Computed values

With r2SCAN+rVV10, we obtain for MgGa2Te4 (space group I-4) an average volume per atom of 31.9 Å3/atom.